First-principles data

At the r²SCAN level, an O atom (neighbours Zn at 1.93 Å (which has 4 O), In at 2.14 Å (6 O), In at 2.15 Å (5 O); 5.01 Å from the defect) at an O vacancy holding two H (charge +1; as two H on metals; the missing O was bonded to 4 Zn; nearest metals Zn at 1.8 Å, Zn at 2.1 Å, Zn at 2.5 Å, Zn at 2.8 Å and Ga at 3.4 Å) in a-In–Ga–Zn–O with cation ratio In:Ga:Zn = 1:3:6 (remark: a learned potential made the glass; the structure isn't a minimum in HSE06; this form is never the stable one in HSE06) shows a s-orbital spin population in the atom's PAW sphere of 0.003 electrons and a p-projected spin density integrated over the atomic PAW sphere of 0.140 electrons. According to transition-state theory on optB88-vdW//r2SCAN+rVV10 (no better than guessing on published processes), the initial uptake of (tert-butyl)phosphine with no inhibitor on bare Si0.5Ge0.5(100), with buckled dimers (p(2×2)) versus amorphous SiO2 with 4.1 OH per nm² (gas-phase precursor at a pressure of 10 Pa) (remark: r2SCAN+rVV10 missed its lab check on sticking probabilities; first steps on ideal surfaces, not a film's selectivity; one patch of a glass that a learned potential made; the limits are for a further step that takes 1 s or no time; the slab has a lower form; this approach missed its lab check on selectivity; uptake on SiO2 may be too low; uptake on bare SiGe may be too low) has a lower-bound Δlog₁₀(uptake rate) at 400 °C (bare SiGe minus SiO$_{2}$) of 12.3, a lower-bound Δlog₁₀(uptake rate) at 500 °C (bare SiGe minus SiO$_{2}$) of 9.2, a lower-bound Δlog₁₀(uptake rate) at 600 °C (bare SiGe minus SiO$_{2}$) of 7.7, an upper bound on the base-10 logarithm of the ratio of the uptake rate on adsorbate-free SiGe to that on SiO$_{2}$ at 400 °C of 18.5, an upper bound on the base-10 logarithm of the ratio of the uptake rate on adsorbate-free SiGe to that on SiO$_{2}$ at 500 °C of 16.5 and an upper bound on the base-10 logarithm of the ratio of the uptake rate on adsorbate-free SiGe to that on SiO$_{2}$ at 600 °C of 14.8. According to one-shot HSE06 on r2SCAN+rVV10 orbitals and geometries, a free-standing HfO$_{2}$ slab (parent phase: tetragonal P42/nmc, orientation: (100), cation layers: 8) (indices for (a, b, c) = (3.6, 3.6, 5.2) Å, 3 HF(ads) per 37 Å² on each side) (remark: not checked against measurements; it may have no barrier to the lower form; only metastable) has a surface energy per unit area (mean of both faces, relative to the crystal and free HF at 0 K) of -0.74 J/m2 and a formation energy relative to monoclinic P21/c bulk and gas-phase HF at 0 K of -55.7 meV per cation. According to LAK, Laves phase Bi$_{2}$Cs (space group Fd$\bar{3}$m) (r2SCAN-relaxed structure) (remark: without dispersion, so weakly bound layers or chains may lie too far apart) has a ballistic conductance per unit area across the (001) plane of 0.489 ×10¹⁵ S/m², a ballistic conductance per unit area across the (110) plane of 0.498 ×10¹⁵ S/m² and a ballistic conductance per unit area across the (111) plane of 0.444 ×10¹⁵ S/m².